Calculated properties

## CaZnAsH(11-20) [R-3m, no. 166], 10.2 Å film
LDA results
remark: doubtful: it includes the strain energy of another functional's geometry
surface energy: 0.80 J m-2

## strontium molybdate(VI) (SrMoO4) [P21/c, no. 14], (0 0 1) face, 10.5 Å film
PET-OMAD-S (machine-learned potential) results
surface energy: 0.31 J m-2

## CuAs2Se [P3m1, no. 156], 2D slab, 1 layer
rVV10 results
remark: doubtful
electron work function: 4.51 eV

## PdAu2Sn2Sb2(1 1 0) [C2/m, no. 12], 11.8 Å film
HISS+SOC results
density of electronic states g(E) within roughly 0.2 eV on either side of the Fermi level: 0.289 states/eV per atom

## Ti2WRu [P4/mmm, no. 123]
HSE06 results
density of electronic states g(E) within roughly 0.2 eV on either side of the Fermi level: 0.645 states/eV per atom
mean Fermi velocity ⟨vF⟩: 6.001 10⁵ m/s

## MnZn2N3(1 0 0) [Cmc21, no. 36], 14.1 Å film
r2SCAN+rVV10 results
remark: not the ground state
highest spin moment of any atom: 1.768 Bohr magnetons

## BaLa2Se3 [P-3m1], Te substituting for Se (next to 3 Ba and 3 La), 1 in 12
r2SCAN results
density of electronic states g(E) within roughly 0.4 eV on either side of the Fermi level: 0.456 states/eV per atom

## Mg5In4Al [P4/mmm, no. 123]
optB88-vdW results
remark: doubtful: it includes the strain energy of another functional's geometry
ΔHf: -0.05 eV atom⁻¹

## Nb6Se3S [Amm2, no. 38]
r2SCAN+D3(BJ) results
ΔHf: -0.77 eV atom⁻¹

## YMnCrSi2 [I-4m2, no. 119], V_Cr (q = 0), 25-atom cell
r2SCAN results
density of electronic states g(E) within roughly 0.4 eV on either side of the Fermi level: 0.395 states/eV per atom
degree of spin polarisation around EF: -10.93 %
total spin moment per cell: 4.295 Bohr magnetons
highest spin moment of any atom: 3.460 Bohr magnetons

## SnSSe [C2/c], sheet, 1 layer
r2SCAN+rVV10 results
remark: doubtful
electron effective mass m*: 0.34 m0

## TiGeO4(1 0 0) [I-4m2, no. 119], 3.7 Å film
HSE06 results
valence band maximum below the vacuum level: 9.26 eV

## Hf3Co4Ge4 [C2/m], Ti substituting for Hf (6-fold site), 1 in 9
r2SCAN+SOC results
remark: doubtful: it includes the strain energy of another functional's geometry
substitutional energy: 0.40 eV

## B4PAsSb2 [R3m], (11-20) surface, 3.5 Å film
vdW-DF2 results
E_vac − E_CBM: 4.22 eV

## Rh5Pt7 [C2/m, no. 12], Ir_Pt (next to 6 Pt and 6 Rh), 1 in 21
r2SCAN results
lattice parameter a: 11.65 Å
cell parameter along the b axis: 3.867 Å
c-axis length: 8.700 Å
average distance from the dopant site to its 12 nearest neighbors: 2.724 Å
atomic volume change ΔΩ/Ω0: -0.217 %

## Ga7N2P2As3 [P1, no. 1], N_P (q = 0) (site 1 of 2), 28-atom cell, from the pure elements
r2SCAN+SOC results
remark: doubtful: it includes the strain energy of another functional's geometry
defect formation energy: 0.74 eV